Task: estimate the MACE-MPA-0 (machine-learned potential) result for a neutral K vacancy in KFe$_{2}$As$_{2}$ (I4/mmm) (25-atom supercell, referenced to the pure elements).
Answer: energy of formation 1.5 eV

Q: What does rev-vdW-DF2 give for a neutral Mo self-interstitial in Mo$_{2}$SSe$_{3}$ (P3m1) (24-atom supercell, referenced to the pure elements) (remark: doubtful: it includes the strain energy of another functional's geometry)?
A: The energy of formation is 3.3 eV.

Task: estimate the SevenNet-0 (machine-learned potential) result for a neutral C interstitial in NbMoN$_{2}$ (P$\bar{6}$m2) (36-atom supercell, referenced to the pure elements).
Answer: energy of formation 1.5 eV

Q: What does revPBE give for a neutral B interstitial in ZrSiS (P4/nmm) (24-atom supercell, referenced to the pure elements) (remark: doubtful: it includes the strain energy of another functional's geometry)?
A: The energy of formation is 3.5 eV.

Q: What does r2SCAN give for a neutral Pb vacancy in PbGeC2 (P-4m2) (32-atom cell, from the pure elements) (remark: doubtful: it includes the strain energy of another functional's geometry)?
A: The energy of formation is 4.0 eV.

Q: What does r2SCAN give for a neutral Pt vacancy in HfPtSi (Pnma) (24-atom supercell, referenced to the pure elements)?
A: The energy of formation is 3.1 eV.

Q: What does MACE-MPA-0 (machine-learned potential) give for a neutral Si-on-Sn antisite in SnPbSi$_{6}$ (R3m) (32-atom supercell, referenced to the pure elements)?
A: The energy of formation is -0.2 eV.

Q: What does WC give for a neutral S vacancy in LuSH (P4/nmm) (24-atom supercell, referenced to the pure elements) (remark: doubtful: it includes the strain energy of another functional's geometry)?
A: The energy of formation is 4.1 eV.

Task: estimate the r2SCAN result for a neutral Cu-on-As antisite in lautite (CuAsS) (Pnma) (24-atom cell, from the pure elements).
Answer: energy of formation 0.8 eV

Q: What does PBE+D3(BJ) give for a neutral As-on-Sb antisite in In2GaSbAs2 (P3m1) (24-atom cell, from the pure elements) (remark: doubtful)?
A: The energy of formation is -0.2 eV.

Task: estimate the SevenNet-0 (machine-learned potential) result for a neutral N vacancy (site 2 of 2) in beta-Ge$_{3}$N$_{4}$ (nitrogen-rich, 28 atoms/cell).
Answer: energy of formation 2.1 eV

Task: estimate the r2SCAN+D3(BJ)-ATM result for a neutral H interstitial in Ba$_{2}$BiTaO$_{6}$ (Pm) (30-atom supercell, referenced to the pure elements) (remark: doubtful: it includes the strain energy of another functional's geometry).
Answer: energy of formation 1.4 eV

Q: What does PBE give for a neutral Si vacancy (next to 2 Si and 2 Sn) in SnSi3 (P-4m2) (32-atom cell, Si-rich)?
A: The energy of formation is 2.0 eV.

Q: What does r2SCAN give for a neutral H interstitial in PbGeO$_{3}$ (C2/m) (30-atom supercell, referenced to the pure elements) (remark: doubtful: it includes the strain energy of another functional's geometry)?
A: The energy of formation is 0.2 eV.

Q: What does PBEsol give for a neutral Pd vacancy in L11 PtPd (R-3m) (32-atom cell, Pd-rich)?
A: The energy of formation is 1.1 eV.

Task: estimate the r2SCAN+rVV10 result for a neutral Mo vacancy in NbMoS2Se2 (P-6m2) (24-atom cell, from the pure elements) (remark: doubtful: it includes the strain energy of another functional's geometry).
Answer: energy of formation 5.4 eV